Relaxed structures from a DFT study of the etch step (*O)SiF3 + HF(g) + H2O(g) → *OH + H2O(g) + SiF4(g) (HF breaking the last Si-O back bond, with H2O as the proton's relay; once the site has reacted with 2 HF) on amorphous SiO2 with 4.1 F per nm²

They can include metastable forms, forms that only their symmetry keeps from distorting, and reference structures, such as a clean host or a free molecule. Many lattices were held, and may come from another functional. Learned potentials proposed many of the starting structures, and made any amorphous part.

A slab (9 F, 11 H, 55 O and 29 Si atoms), relaxed in r2SCAN+rVV10 with the first 34 atoms held:
104
Lattice="12.0481 0 0 -0.1842 12.0409 0 0 0 25" pbc="T T F"
H 6.495 8.504 6
H 1.397 2.37 6.221
H 5.891 4.253 6.189
H 11.44 11.547 6.235
O 0.269 11.591 6.618
O 0.771 2.226 6.933
O 8.161 3.645 7.092
H 10.633 4.226 7.212
Si 6.606 3.958 7.436
Si 6.571 8.685 7.449
Si 0.771 0.764 7.654
O 7.192 10.182 7.744
H 2.94 4.14 7.884
Si 9.444 3.98 8.027
O 5.941 2.668 8.148
O 7.549 7.546 8.092
O 5.076 8.57 8.086
O 2.237 0.405 8.21
O 6.488 5.182 8.481
O 9.145 0.083 8.704
O 11.695 0.874 8.784
O 9.067 5.368 8.81
O 3.884 10.753 8.875
O 9.703 2.679 8.951
Si 7.654 6.183 8.968
Si 7.948 10.878 9.001
Si 3.326 0.06 9.347
Si 10.2 1.178 9.301
Si 4.285 9.267 9.312
O 8.806 9.659 9.647
O 2.968 8.441 9.835
O 6.863 11.426 10.101
O 5.329 9.28 10.562
O 2.308 11.819 10.685
Si 2.935 4.277 9.349
O 2.957 5.874 9.503
Si 5.336 2.522 9.636
O 4.483 1.148 9.665
O 4.311 3.709 9.973
O 1.708 3.593 10.19
O 7.357 6.461 10.532
Si 2.855 7.028 10.599
O 6.588 2.687 10.651
O 10.237 1.029 10.905
Si 9.287 9.534 11.195
O 1.44 6.809 11.362
O 10.844 9.873 11.383
O 4.151 7.049 11.586
Si 1.263 3.257 11.728
Si 7.164 11.533 11.712
O 11.702 3.051 11.773
O 8.998 8.057 11.769
O 9.032 3.133 11.914
Si 4.98 8.418 11.925
Si 10.364 2.181 12.044
Si 7.512 2.553 11.972
Si 7.683 7.137 11.954
O 8.436 10.607 12.047
Si 2.056 0.288 12.149
O 7.695 0.978 12.189
O 2.032 1.913 12.242
O 0.362 11.797 12.305
O 6.419 7.988 12.506
O 1.614 4.537 12.682
Si 11.658 10.418 12.666
F 4.349 4.023 12.771
Si 1.199 6.1 12.803
O 6.009 11.086 12.759
O 4.022 9.259 12.912
O 8.006 6.025 13.082
O 0.638 9.238 13.063
O 6.761 3.233 13.229
O 2.797 11.624 13.275
O 11.713 6.188 13.367
O 10.414 1.47 13.487
O 2.027 7.059 13.843
Si 5.315 3.453 13.872
O 10.684 10.858 13.891
Si 3.448 10.325 13.996
F 4.695 2.09 14.346
Si 1.317 8.46 14.322
Si 6.164 10.968 14.391
Si 10.771 0.303 14.551
Si 8.376 6.099 14.641
F 7.01 9.677 14.708
Si 11.285 6.674 14.868
O 9.706 6.966 14.907
O 2.386 9.503 14.925
O 4.658 10.819 14.943
F 5.364 4.509 15.018
O 7.169 0.118 15.082
F 8.644 4.623 15.141
F 0.128 0.664 15.177
O 0.099 7.982 15.298
H 6.793 0.969 15.429
H 8.776 0.108 15.538
F 7.211 6.701 15.487
O 9.716 0.314 15.769
F 11.581 5.503 15.884
F 6.696 2.37 16.138
H 7.622 2.511 16.55
H 9.335 3.339 16.646
H 9.372 1.785 16.712
O 8.908 2.579 17.061

A slab (9 F, 11 H, 55 O and 29 Si atoms), relaxed in r2SCAN+rVV10 with the first 34 atoms held:
104
Lattice="12.0481 0 0 -0.1842 12.0409 0 0 0 25" pbc="T T F"
H 6.495 8.504 6
H 1.397 2.37 6.221
H 5.891 4.253 6.189
H 11.44 11.547 6.235
O 0.269 11.591 6.618
O 0.771 2.226 6.933
O 8.161 3.645 7.092
H 10.633 4.226 7.212
Si 6.606 3.958 7.436
Si 6.571 8.685 7.449
Si 0.771 0.764 7.654
O 7.192 10.182 7.744
H 2.94 4.14 7.884
Si 9.444 3.98 8.027
O 5.941 2.668 8.148
O 7.549 7.546 8.092
O 5.076 8.57 8.086
O 2.237 0.405 8.21
O 6.488 5.182 8.481
O 9.145 0.083 8.704
O 11.695 0.874 8.784
O 9.067 5.368 8.81
O 3.884 10.753 8.875
O 9.703 2.679 8.951
Si 7.654 6.183 8.968
Si 7.948 10.878 9.001
Si 3.326 0.06 9.347
Si 10.2 1.178 9.301
Si 4.285 9.267 9.312
O 8.806 9.659 9.647
O 2.968 8.441 9.835
O 6.863 11.426 10.101
O 5.329 9.28 10.562
O 2.308 11.819 10.685
Si 2.96 4.264 9.348
O 2.944 5.865 9.48
O 4.483 1.152 9.649
Si 5.352 2.52 9.653
O 4.339 3.724 9.993
O 1.736 3.561 10.18
O 7.334 6.494 10.521
O 6.659 2.689 10.604
Si 2.868 7.014 10.581
O 10.266 1.034 10.906
Si 9.265 9.523 11.199
O 1.468 6.801 11.371
O 10.812 9.906 11.391
O 4.188 7.011 11.537
O 11.707 3.099 11.741
Si 1.279 3.247 11.715
Si 7.143 11.529 11.709
O 9.005 8.042 11.773
O 9.026 3.131 11.868
Si 4.981 8.388 11.904
Si 10.376 2.224 12.008
Si 7.509 2.532 11.964
Si 7.674 7.14 11.951
O 8.368 10.549 12.066
Si 2.073 0.274 12.158
O 7.748 0.953 12.193
O 1.989 1.889 12.258
O 0.385 11.764 12.359
F 4.877 2.142 12.491
O 6.423 8.009 12.527
O 1.677 4.516 12.663
Si 11.636 10.408 12.68
Si 1.248 6.07 12.805
O 5.953 11.146 12.755
O 3.964 9.206 12.854
O 7.991 5.997 13.036
O 0.566 9.192 13.081
O 6.855 3.145 13.325
O 2.821 11.59 13.275
F 4.495 4.425 13.394
O 11.767 6.137 13.382
O 10.451 1.527 13.466
Si 5.192 3.075 13.835
O 2.044 7.048 13.852
O 10.636 10.869 13.891
Si 3.408 10.243 13.96
F 9.524 4.37 14.304
Si 1.283 8.42 14.323
Si 8.69 5.705 14.434
Si 5.986 11.264 14.376
Si 10.645 0.318 14.501
F 4.125 2.108 14.643
H 7.761 2.836 14.603
Si 11.339 6.598 14.89
O 9.743 6.839 14.897
O 2.336 9.48 14.914
F 7.261 10.469 14.908
O 4.637 10.615 14.94
O 6.306 0.698 15.02
H 5.429 1.065 15.251
F 5.747 3.533 15.339
O 0.092 7.942 15.323
F 11.897 0.656 15.392
O 9.318 0.336 15.468
O 8.109 2.616 15.548
H 8.602 11.566 15.488
H 8.482 1.666 15.552
F 7.626 5.524 15.566
F 11.699 5.464 15.922
H 7.27 2.666 16.049

A slab (9 F, 11 H, 55 O and 29 Si atoms), relaxed in r2SCAN+rVV10 with the first 34 atoms held:
104
Lattice="12.0481 0 0 -0.1842 12.0409 0 0 0 25" pbc="T T F"
H 6.495 8.504 6
H 1.397 2.37 6.221
H 5.891 4.253 6.189
H 11.44 11.547 6.235
O 0.269 11.591 6.618
O 0.771 2.226 6.933
O 8.161 3.645 7.092
H 10.633 4.226 7.212
Si 6.606 3.958 7.436
Si 6.571 8.685 7.449
Si 0.771 0.764 7.654
O 7.192 10.182 7.744
H 2.94 4.14 7.884
Si 9.444 3.98 8.027
O 5.941 2.668 8.148
O 7.549 7.546 8.092
O 5.076 8.57 8.086
O 2.237 0.405 8.21
O 6.488 5.182 8.481
O 9.145 0.083 8.704
O 11.695 0.874 8.784
O 9.067 5.368 8.81
O 3.884 10.753 8.875
O 9.703 2.679 8.951
Si 7.654 6.183 8.968
Si 7.948 10.878 9.001
Si 3.326 0.06 9.347
Si 10.2 1.178 9.301
Si 4.285 9.267 9.312
O 8.806 9.659 9.647
O 2.968 8.441 9.835
O 6.863 11.426 10.101
O 5.329 9.28 10.562
O 2.308 11.819 10.685
Si 2.918 4.268 9.346
O 2.923 5.864 9.501
Si 5.328 2.531 9.649
O 4.485 1.15 9.655
O 4.291 3.711 9.997
O 1.684 3.56 10.154
O 7.332 6.493 10.518
Si 2.853 7.026 10.591
O 6.543 2.722 10.715
O 10.258 1.022 10.902
Si 9.28 9.522 11.193
O 1.444 6.844 11.368
O 10.835 9.876 11.365
O 4.166 7.029 11.555
Si 1.246 3.255 11.702
Si 7.153 11.515 11.709
O 11.684 3.079 11.771
O 9 8.046 11.77
O 9.021 3.114 11.857
Si 4.979 8.399 11.913
Si 10.362 2.187 12.032
Si 7.513 2.527 11.987
Si 7.675 7.138 11.951
Si 2.054 0.286 12.147
O 8.405 10.568 12.056
O 7.727 0.951 12.173
O 1.987 1.904 12.222
O 0.366 11.777 12.318
O 6.419 7.997 12.527
O 1.652 4.55 12.606
Si 11.658 10.397 12.648
Si 1.223 6.098 12.794
O 5.98 11.11 12.759
F 4.759 2.053 12.902
O 3.985 9.235 12.872
O 8.015 5.989 13.018
O 0.632 9.211 13.035
F 5.055 4.755 13.211
O 2.8 11.618 13.275
O 6.874 3.142 13.379
O 11.748 6.175 13.376
O 10.404 1.46 13.469
Si 4.923 3.323 13.863
O 2.038 7.053 13.851
O 10.672 10.82 13.872
Si 3.417 10.284 13.965
H 7.447 2.937 14.236
F 9.654 4.393 14.189
F 3.402 3.418 14.341
Si 1.298 8.444 14.307
Si 8.74 5.657 14.395
Si 6.064 11.172 14.388
Si 10.696 0.265 14.512
Si 11.336 6.632 14.892
O 9.731 6.82 14.928
O 2.354 9.496 14.914
F 7.226 10.199 14.859
O 4.631 10.708 14.94
O 6.661 0.534 15.042
F 12.034 0.638 15.26
H 5.989 1.183 15.279
F 5.494 3.017 15.337
O 0.077 7.997 15.287
O 8.221 2.7 15.502
F 7.647 5.373 15.486
O 9.491 0.225 15.597
H 8.502 1.766 15.584
H 8.753 11.477 15.608
F 11.745 5.52 15.927
H 7.618 2.868 16.234

A slab (9 F, 11 H, 55 O and 29 Si atoms), relaxed in r2SCAN+rVV10 with the first 34 atoms held:
104
Lattice="12.0481 0 0 -0.1842 12.0409 0 0 0 25" pbc="T T F"
H 6.495 8.504 6
H 1.397 2.37 6.221
H 5.891 4.253 6.189
H 11.44 11.547 6.235
O 0.269 11.591 6.618
O 0.771 2.226 6.933
O 8.161 3.645 7.092
H 10.633 4.226 7.212
Si 6.606 3.958 7.436
Si 6.571 8.685 7.449
Si 0.771 0.764 7.654
O 7.192 10.182 7.744
H 2.94 4.14 7.884
Si 9.444 3.98 8.027
O 5.941 2.668 8.148
O 7.549 7.546 8.092
O 5.076 8.57 8.086
O 2.237 0.405 8.21
O 6.488 5.182 8.481
O 9.145 0.083 8.704
O 11.695 0.874 8.784
O 9.067 5.368 8.81
O 3.884 10.753 8.875
O 9.703 2.679 8.951
Si 7.654 6.183 8.968
Si 7.948 10.878 9.001
Si 3.326 0.06 9.347
Si 10.2 1.178 9.301
Si 4.285 9.267 9.312
O 8.806 9.659 9.647
O 2.968 8.441 9.835
O 6.863 11.426 10.101
O 5.329 9.28 10.562
O 2.308 11.819 10.685
Si 2.931 4.275 9.344
O 2.929 5.872 9.499
Si 5.333 2.531 9.644
O 4.477 1.155 9.662
O 4.306 3.72 9.98
O 1.705 3.574 10.173
O 7.353 6.475 10.525
Si 2.843 7.029 10.592
O 6.556 2.703 10.687
O 10.253 1.015 10.901
Si 9.277 9.535 11.199
O 1.423 6.834 11.354
O 10.826 9.897 11.404
O 4.14 7.036 11.578
Si 1.26 3.258 11.711
Si 7.158 11.536 11.714
O 9.034 3.128 11.827
O 11.705 3.055 11.751
O 8.997 8.058 11.775
Si 4.976 8.402 11.916
Si 10.36 2.193 12.017
Si 7.509 2.561 11.983
Si 7.687 7.13 11.954
Si 2.047 0.289 12.144
O 8.416 10.593 12.056
O 7.701 0.975 12.186
O 2.041 1.919 12.246
O 0.349 11.819 12.3
O 6.409 7.962 12.508
O 1.616 4.554 12.645
Si 11.63 10.455 12.687
Si 1.186 6.111 12.787
O 6.003 11.078 12.761
O 4.011 9.247 12.899
F 4.195 3.787 12.971
O 8.038 5.998 13.043
O 0.608 9.268 13.076
O 6.809 3.233 13.273
O 2.781 11.616 13.272
O 11.708 6.182 13.366
O 10.396 1.512 13.471
O 2.004 7.07 13.837
O 10.675 10.92 13.919
Si 3.432 10.309 13.982
H 7.233 3.021 14.135
Si 1.286 8.47 14.318
F 4.772 1.675 14.354
Si 4.239 3.152 14.394
F 9.388 4.29 14.449
Si 6.152 10.897 14.381
Si 8.648 5.686 14.477
Si 10.773 0.38 14.563
F 6.958 9.58 14.692
Si 11.329 6.629 14.894
O 2.371 9.497 14.922
O 4.645 10.781 14.938
F 2.791 3.112 14.981
O 9.725 6.782 14.973
F 0.151 0.747 15.139
O 7.005 12.027 15.143
H 6.884 0.895 15.308
O 0.069 7.992 15.295
F 5.112 3.993 15.385
H 8.847 0.073 15.633
F 7.514 5.559 15.559
O 9.738 0.448 15.792
O 7.575 2.521 15.783
F 11.773 5.497 15.897
H 8.495 2.275 15.974
H 7.348 3.275 16.34

A slab (9 F, 11 H, 55 O and 29 Si atoms), relaxed in r2SCAN+rVV10 with the first 34 atoms held:
104
Lattice="12.0481 0 0 -0.1842 12.0409 0 0 0 25" pbc="T T F"
H 6.495 8.504 6
H 1.397 2.37 6.221
H 5.891 4.253 6.189
H 11.44 11.547 6.235
O 0.269 11.591 6.618
O 0.771 2.226 6.933
O 8.161 3.645 7.092
H 10.633 4.226 7.212
Si 6.606 3.958 7.436
Si 6.571 8.685 7.449
Si 0.771 0.764 7.654
O 7.192 10.182 7.744
H 2.94 4.14 7.884
Si 9.444 3.98 8.027
O 5.941 2.668 8.148
O 7.549 7.546 8.092
O 5.076 8.57 8.086
O 2.237 0.405 8.21
O 6.488 5.182 8.481
O 9.145 0.083 8.704
O 11.695 0.874 8.784
O 9.067 5.368 8.81
O 3.884 10.753 8.875
O 9.703 2.679 8.951
Si 7.654 6.183 8.968
Si 7.948 10.878 9.001
Si 3.326 0.06 9.347
Si 10.2 1.178 9.301
Si 4.285 9.267 9.312
O 8.806 9.659 9.647
O 2.968 8.441 9.835
O 6.863 11.426 10.101
O 5.329 9.28 10.562
O 2.308 11.819 10.685
Si 2.944 4.274 9.351
O 2.973 5.87 9.501
Si 5.337 2.518 9.637
O 4.483 1.148 9.658
O 4.312 3.703 10.008
O 1.709 3.585 10.173
O 7.349 6.479 10.524
O 6.592 2.67 10.646
Si 2.863 7.027 10.595
O 10.25 1.037 10.904
Si 9.273 9.533 11.2
O 1.447 6.802 11.352
O 10.824 9.897 11.39
O 4.159 7.045 11.581
Si 1.271 3.257 11.715
Si 7.149 11.538 11.712
O 11.708 3.082 11.765
O 9.004 8.054 11.775
O 9.038 3.14 11.874
Si 4.992 8.411 11.929
Si 10.376 2.201 12.033
Si 7.528 2.551 11.956
Si 7.695 7.125 11.957
Si 2.043 0.282 12.144
O 8.401 10.588 12.055
O 7.716 0.978 12.194
O 2.025 1.908 12.231
O 0.344 11.811 12.301
O 6.429 7.971 12.521
O 1.681 4.532 12.656
Si 11.631 10.442 12.677
O 5.972 11.127 12.748
Si 1.221 6.085 12.792
O 4.033 9.249 12.921
O 8.052 5.968 13.018
O 0.606 9.255 13.073
O 6.777 3.262 13.204
O 2.76 11.595 13.27
O 11.734 6.131 13.351
O 10.433 1.495 13.473
F 4.607 1.912 13.669
F 4.529 4.458 13.704
O 2.017 7.064 13.834
O 10.654 10.891 13.894
Si 5.415 3.21 14.03
Si 3.425 10.306 13.993
Si 1.282 8.452 14.316
Si 6.107 11.089 14.385
Si 8.57 5.684 14.504
Si 10.684 0.328 14.559
F 9.154 4.224 14.594
F 7.038 9.872 14.761
Si 11.331 6.577 14.875
O 2.365 9.482 14.925
O 4.617 10.838 14.942
O 6.892 0.395 15.039
O 9.727 6.713 14.958
H 7.882 0.394 15.171
F 12.028 0.665 15.318
O 0.056 7.953 15.272
F 7.359 5.763 15.499
O 9.446 0.292 15.586
F 5.695 3.215 15.574
F 11.792 5.446 15.869
H 9.488 0.627 16.522
H 6.557 1.073 16.721
O 6.711 1.42 17.623
H 6.402 2.332 17.596
H 8.132 1.303 17.886
F 9.118 1.171 17.953

A slab (9 F, 11 H, 55 O and 29 Si atoms), relaxed in r2SCAN+rVV10 with the first 34 atoms held:
104
Lattice="12.0481 0 0 -0.1842 12.0409 0 0 0 25" pbc="T T F"
H 6.495 8.504 6
H 1.397 2.37 6.221
H 5.891 4.253 6.189
H 11.44 11.547 6.235
O 0.269 11.591 6.618
O 0.771 2.226 6.933
O 8.161 3.645 7.092
H 10.633 4.226 7.212
Si 6.606 3.958 7.436
Si 6.571 8.685 7.449
Si 0.771 0.764 7.654
O 7.192 10.182 7.744
H 2.94 4.14 7.884
Si 9.444 3.98 8.027
O 5.941 2.668 8.148
O 7.549 7.546 8.092
O 5.076 8.57 8.086
O 2.237 0.405 8.21
O 6.488 5.182 8.481
O 9.145 0.083 8.704
O 11.695 0.874 8.784
O 9.067 5.368 8.81
O 3.884 10.753 8.875
O 9.703 2.679 8.951
Si 7.654 6.183 8.968
Si 7.948 10.878 9.001
Si 3.326 0.06 9.347
Si 10.2 1.178 9.301
Si 4.285 9.267 9.312
O 8.806 9.659 9.647
O 2.968 8.441 9.835
O 6.863 11.426 10.101
O 5.329 9.28 10.562
O 2.308 11.819 10.685
Si 2.94 4.276 9.352
O 2.978 5.872 9.506
Si 5.334 2.518 9.636
O 4.485 1.145 9.656
O 4.305 3.697 10.008
O 1.7 3.594 10.173
O 7.349 6.477 10.525
O 6.585 2.68 10.649
Si 2.864 7.029 10.599
O 10.254 1.033 10.902
Si 9.272 9.53 11.2
O 1.446 6.805 11.355
O 10.825 9.886 11.384
O 4.155 7.055 11.59
Si 1.26 3.263 11.713
Si 7.152 11.541 11.712
O 11.699 3.083 11.768
O 9.003 8.051 11.777
Si 7.539 2.555 11.946
O 9.045 3.144 11.855
Si 4.992 8.419 11.934
Si 10.373 2.195 12.032
Si 7.692 7.125 11.959
Si 2.034 0.286 12.14
O 8.401 10.586 12.054
O 7.73 0.984 12.177
O 2.008 1.911 12.226
O 0.335 11.812 12.288
O 6.429 7.975 12.524
O 1.664 4.534 12.66
Si 11.636 10.436 12.665
Si 1.216 6.091 12.795
O 5.976 11.148 12.753
O 4.041 9.265 12.926
O 8.04 5.969 13.027
O 0.623 9.26 13.06
O 6.802 3.273 13.205
F 4.604 1.924 13.3
F 4.498 4.479 13.274
O 2.746 11.603 13.271
O 11.73 6.144 13.357
O 10.412 1.482 13.47
Si 5.313 3.243 13.776
O 2.016 7.067 13.838
O 10.659 10.877 13.884
Si 3.429 10.324 13.995
Si 1.288 8.462 14.313
Si 6.107 11.142 14.394
Si 10.691 0.313 14.548
F 9.293 4.214 14.483
Si 8.619 5.636 14.478
F 7.039 9.93 14.789
Si 11.334 6.593 14.882
O 2.373 9.49 14.924
O 4.614 10.881 14.939
O 6.899 0.457 15.021
O 9.726 6.707 14.965
H 7.877 0.411 15.195
F -0.001 0.665 15.282
F 5.302 3.275 15.344
O 0.053 7.976 15.265
F 7.435 5.592 15.512
O 9.478 0.257 15.608
F 11.806 5.476 15.887
H 6.975 2.026 16.31
H 9.583 0.61 16.526
O 7.568 2.599 16.822
H 7.073 3.391 17.051
H 8.625 1.923 17.612
F 9.362 1.364 17.933

A slab (9 F, 11 H, 55 O and 29 Si atoms), relaxed in r2SCAN+rVV10 with the first 34 atoms held:
104
Lattice="12.0481 0 0 -0.1842 12.0409 0 0 0 25" pbc="T T F"
H 6.495 8.504 6
H 1.397 2.37 6.221
H 5.891 4.253 6.189
H 11.44 11.547 6.235
O 0.269 11.591 6.618
O 0.771 2.226 6.933
O 8.161 3.645 7.092
H 10.633 4.226 7.212
Si 6.606 3.958 7.436
Si 6.571 8.685 7.449
Si 0.771 0.764 7.654
O 7.192 10.182 7.744
H 2.94 4.14 7.884
Si 9.444 3.98 8.027
O 5.941 2.668 8.148
O 7.549 7.546 8.092
O 5.076 8.57 8.086
O 2.237 0.405 8.21
O 6.488 5.182 8.481
O 9.145 0.083 8.704
O 11.695 0.874 8.784
O 9.067 5.368 8.81
O 3.884 10.753 8.875
O 9.703 2.679 8.951
Si 7.654 6.183 8.968
Si 7.948 10.878 9.001
Si 3.326 0.06 9.347
Si 10.2 1.178 9.301
Si 4.285 9.267 9.312
O 8.806 9.659 9.647
O 2.968 8.441 9.835
O 6.863 11.426 10.101
O 5.329 9.28 10.562
O 2.308 11.819 10.685
Si 2.938 4.276 9.349
O 2.968 5.873 9.5
Si 5.338 2.519 9.637
O 4.486 1.145 9.664
O 4.309 3.702 9.98
O 1.706 3.596 10.187
O 7.357 6.457 10.534
Si 2.859 7.026 10.596
O 6.588 2.681 10.653
O 10.239 1.031 10.905
Si 9.284 9.53 11.196
O 1.442 6.805 11.354
O 10.839 9.879 11.39
O 4.151 7.05 11.585
Si 1.263 3.259 11.724
Si 7.161 11.529 11.712
O 11.702 3.054 11.771
O 8.998 8.052 11.769
O 9.03 3.131 11.918
Si 4.978 8.42 11.925
Si 10.365 2.183 12.045
Si 7.512 2.546 11.974
Si 7.68 7.136 11.956
Si 2.056 0.288 12.149
O 8.426 10.595 12.051
O 7.705 0.972 12.187
O 2.034 1.914 12.237
O 0.363 11.797 12.311
O 6.419 7.994 12.505
O 1.623 4.536 12.679
Si 11.653 10.422 12.674
F 4.427 4.229 12.783
Si 1.205 6.099 12.797
O 6.002 11.091 12.756
O 4.017 9.263 12.906
O 7.992 6.032 13.098
O 0.629 9.238 13.07
O 6.758 3.212 13.234
O 2.798 11.628 13.277
O 11.718 6.188 13.356
O 10.423 1.475 13.488
O 2.032 7.06 13.835
Si 5.338 3.563 13.876
O 10.678 10.865 13.898
Si 3.445 10.324 13.995
Si 1.316 8.455 14.322
F 4.596 2.265 14.352
Si 6.159 10.974 14.387
Si 10.758 0.309 14.561
Si 8.357 6.139 14.659
F 7.022 9.695 14.704
Si 11.29 6.662 14.86
O 9.715 6.965 14.905
O 2.384 9.502 14.925
O 4.657 10.811 14.943
F 5.497 4.604 15.029
O 7.147 0.141 15.07
F 0.107 0.663 15.209
F 8.567 4.67 15.201
O 0.107 7.965 15.301
H 6.755 0.974 15.444
H 8.743 0.131 15.516
F 7.215 6.814 15.482
O 9.683 0.327 15.76
F 11.585 5.477 15.86
F 6.61 2.341 16.179
H 7.536 2.487 16.587
H 9.316 1.799 16.709
H 9.234 3.353 16.676
O 8.834 2.572 17.077

A slab (9 F, 11 H, 55 O and 29 Si atoms), relaxed in r2SCAN+rVV10 with the first 34 atoms held:
104
Lattice="12.0481 0 0 -0.1842 12.0409 0 0 0 25" pbc="T T F"
H 6.495 8.504 6
H 1.397 2.37 6.221
H 5.891 4.253 6.189
H 11.44 11.547 6.235
O 0.269 11.591 6.618
O 0.771 2.226 6.933
O 8.161 3.645 7.092
H 10.633 4.226 7.212
Si 6.606 3.958 7.436
Si 6.571 8.685 7.449
Si 0.771 0.764 7.654
O 7.192 10.182 7.744
H 2.94 4.14 7.884
Si 9.444 3.98 8.027
O 5.941 2.668 8.148
O 7.549 7.546 8.092
O 5.076 8.57 8.086
O 2.237 0.405 8.21
O 6.488 5.182 8.481
O 9.145 0.083 8.704
O 11.695 0.874 8.784
O 9.067 5.368 8.81
O 3.884 10.753 8.875
O 9.703 2.679 8.951
Si 7.654 6.183 8.968
Si 7.948 10.878 9.001
Si 3.326 0.06 9.347
Si 10.2 1.178 9.301
Si 4.285 9.267 9.312
O 8.806 9.659 9.647
O 2.968 8.441 9.835
O 6.863 11.426 10.101
O 5.329 9.28 10.562
O 2.308 11.819 10.685
Si 2.946 4.274 9.341
O 2.938 5.872 9.484
Si 5.336 2.522 9.646
O 4.48 1.148 9.66
O 4.317 3.714 9.97
O 1.725 3.57 10.175
O 7.354 6.495 10.52
Si 2.855 7.021 10.585
O 6.569 2.636 10.692
O 10.289 1.036 10.904
Si 9.25 9.525 11.204
O 1.448 6.803 11.368
O 10.799 9.901 11.399
O 4.153 7.034 11.559
Si 1.292 3.259 11.716
Si 7.148 11.558 11.708
O 11.719 3.126 11.754
O 9.056 3.151 11.799
O 8.99 8.051 11.785
Si 4.98 8.389 11.912
Si 10.396 2.237 11.994
Si 7.548 2.562 11.971
Si 7.673 7.123 11.961
O 8.359 10.563 12.067
Si 2.052 0.267 12.151
O 7.776 0.979 12.2
O 1.965 1.878 12.241
F 5.61 4.778 12.234
O 0.373 11.749 12.358
O 6.418 7.986 12.532
O 1.72 4.525 12.661
Si 11.617 10.4 12.69
O 5.933 11.203 12.736
Si 1.26 6.075 12.807
O 3.987 9.235 12.865
F 4.294 2.943 13.048
O 8.063 6.004 13.048
O 0.543 9.186 13.106
O 2.815 11.614 13.275
O 6.969 3.2 13.358
O 11.788 6.116 13.41
O 10.444 1.544 13.455
Si 5.423 3.926 13.622
O 2.058 7.061 13.842
O 10.619 10.882 13.894
Si 3.417 10.268 13.963
F 9.597 4.319 14.265
Si 1.293 8.423 14.333
F 4.998 5.245 14.422
Si 8.754 5.646 14.43
Si 5.979 11.33 14.363
Si 10.643 0.336 14.492
H 7.712 2.815 14.664
H 5.769 1.484 14.926
Si 11.385 6.563 14.93
O 2.343 9.496 14.91
F 7.238 10.505 14.897
O 4.631 10.687 14.938
O 6.408 0.741 14.97
O 9.783 6.764 14.974
F 5.434 3.094 15.126
O 0.123 7.92 15.349
F 11.904 0.676 15.371
O 9.332 0.361 15.482
F 7.658 5.37 15.518
H 8.573 11.619 15.454
H 8.529 1.673 15.569
O 8.104 2.61 15.603
F 11.785 5.426 15.944
H 7.307 2.561 16.159

A slab (9 F, 11 H, 55 O and 29 Si atoms), relaxed in r2SCAN+rVV10 with the first 34 atoms held:
104
Lattice="12.0481 0 0 -0.1842 12.0409 0 0 0 25" pbc="T T F"
H 6.495 8.504 6
H 1.397 2.37 6.221
H 5.891 4.253 6.189
H 11.44 11.547 6.235
O 0.269 11.591 6.618
O 0.771 2.226 6.933
O 8.161 3.645 7.092
H 10.633 4.226 7.212
Si 6.606 3.958 7.436
Si 6.571 8.685 7.449
Si 0.771 0.764 7.654
O 7.192 10.182 7.744
H 2.94 4.14 7.884
Si 9.444 3.98 8.027
O 5.941 2.668 8.148
O 7.549 7.546 8.092
O 5.076 8.57 8.086
O 2.237 0.405 8.21
O 6.488 5.182 8.481
O 9.145 0.083 8.704
O 11.695 0.874 8.784
O 9.067 5.368 8.81
O 3.884 10.753 8.875
O 9.703 2.679 8.951
Si 7.654 6.183 8.968
Si 7.948 10.878 9.001
Si 3.326 0.06 9.347
Si 10.2 1.178 9.301
Si 4.285 9.267 9.312
O 8.806 9.659 9.647
O 2.968 8.441 9.835
O 6.863 11.426 10.101
O 5.329 9.28 10.562
O 2.308 11.819 10.685
Si 2.932 4.265 9.346
O 2.918 5.863 9.495
O 4.481 1.153 9.655
Si 5.337 2.528 9.652
O 4.309 3.718 9.995
O 1.706 3.548 10.158
O 7.334 6.496 10.517
Si 2.854 7.023 10.587
O 6.566 2.701 10.7
O 10.265 1.022 10.903
Si 9.272 9.525 11.195
O 1.447 6.839 11.371
O 10.826 9.89 11.371
O 4.171 7.02 11.543
O 11.696 3.086 11.75
Si 1.262 3.25 11.704
Si 7.153 11.531 11.709
O 9.027 3.124 11.843
O 9 8.049 11.773
Si 4.98 8.388 11.907
Si 10.367 2.208 12.009
Si 7.51 2.542 12.004
Si 7.676 7.136 11.95
O 8.392 10.567 12.059
Si 2.064 0.282 12.152
O 7.743 0.958 12.186
O 1.991 1.898 12.238
O 0.376 11.772 12.341
O 6.42 7.995 12.528
O 1.655 4.543 12.613
Si 11.65 10.4 12.657
Si 1.226 6.089 12.795
O 5.97 11.127 12.755
F 4.821 2.083 12.902
O 3.976 9.219 12.861
O 8.031 5.989 13.014
F 5.231 4.836 13.137
O 0.601 9.201 13.054
O 2.811 11.607 13.277
O 6.914 3.149 13.39
O 11.748 6.159 13.378
O 10.427 1.499 13.461
Si 5.134 3.392 13.806
O 2.032 7.048 13.855
O 10.654 10.84 13.874
Si 3.412 10.262 13.959
F 9.617 4.357 14.232
F 3.596 3.566 14.275
Si 1.285 8.431 14.315
Si 8.726 5.647 14.399
Si 6.039 11.19 14.381
Si 10.675 0.29 14.488
H 7.664 2.816 14.51
Si 11.335 6.61 14.894
O 9.729 6.797 14.936
O 2.342 9.488 14.911
F 7.25 10.28 14.867
O 4.634 10.658 14.938
O 6.555 0.564 15.065
H 5.831 1.184 15.217
F 11.964 0.643 15.322
O 0.072 7.974 15.3
F 5.59 3.081 15.351
O 9.392 0.287 15.503
H 8.53 1.665 15.474
O 8.178 2.611 15.463
F 7.63 5.362 15.488
H 8.674 11.521 15.533
F 11.742 5.49 15.924
H 7.461 2.672 16.113
